First-principles data

At the r2SCAN+rVV10 with HSE06 band edges level, a β-Mo₂N(101) contact on cubic Li₂AgSb(110) (remark: this method failed a lab check: a barrier's change between two metals on one substrate) shows an electron barrier of 0.98 eV and a hole barrier of -0.31 eV. According to r2SCAN+rVV10 with HSE06 band edges, cubic InAs(110)/hexagonal LiO(112̄0) has a valence offset (film less substrate) of 2.39 eV and a conduction offset (film less substrate) of -1.68 eV. At the r2SCAN+rVV10 level, hexagonal Ti(101̄0) on top of enargite-type Cu₃PSe₄(010) (remark: this method failed a lab check: work of separation) shows a work of separation of 3.81 J/m². According to r2SCAN+rVV10, Pnma Sb2Se3(100) on Fm-3m GeTe(100) has a work of separation of 0.27 J/m², a shortest distance across of 2.98 Å and an interface dipole of -0.08 eV.